DFT results

With DFT (PBEsol), we obtain for PdSr<sub>2</sub>Ba [Cmcm] a ΔE<sub>f</sub> of -0.33 eV per atom. With rMS-RPBEl, we obtain for La<sub>2</sub>NTe [P4/nmm] (remark: doubtful: it includes the strain energy of another functional's geometry) a ΔE<sub>f</sub> of -1.48 eV per atom. With r2SCAN+D3(BJ), we obtain for a two-dimensional crystal of V<sub>2</sub>O<sub>5</sub> [C2/m] (1 ML) a ΔE<sub>f</sub> of -2.36 eV per atom. With DFT (PBEsol), we obtain for ordered Si<sub>0.5</sub>Sn<sub>0.5</sub> [Fmmm] a ΔE<sub>f</sub> of 0.23 eV per atom. Calculations on PtAuAg2 [R-3m] with TM (remark: doubtful: it includes the strain energy of another functional's geometry) yield a ΔE<sub>f</sub> of -0.04 eV per atom. With SOGGA, we obtain for V<sub>3</sub>SrO<sub>8</sub> [C2/m] (remark: doubtful: it includes the strain energy of another functional's geometry) a ΔE<sub>f</sub> of -2.54 eV per atom. Calculations on Al<sub>2</sub>ScB<sub>3</sub>N<sub>6</sub> [P31m] with RPA@r2SCAN (remark: doubtful: it includes the strain energy of another functional's geometry) yield a ΔE<sub>f</sub> of -0.92 eV per atom. Calculations on Sn<sub>5</sub>AgSb<sub>4</sub> [I4/mmm] with r2SCAN+D3(BJ)-ATM yield a ΔE<sub>f</sub> of 0.08 eV per atom.